DFT results

| compound | space group | theory | result |
|---|---|---|---|
| Rb2PbCl4 | No. 12 | r²SCAN | ρ 3.804 g/cm³; mean nearest-neighbour distance 3.015 Å; unit cell dimension a 13.09 Å; cell parameter along the b axis 4.360 Å; lattice constant c 8.848 Å; angle β between the conventional lattice vectors a and c 116.0 ° |
| Cd5MgSTe5 | No. 25 | HSE | ρ 5.232 g/cm³; mean nearest-neighbour distance 2.765 Å; unit cell dimension a 4.558 Å; cell parameter along the b axis 4.558 Å; lattice constant c 19.20 Å; avg. NN distance at the Mg site (4 neighbors) 2.788 Å |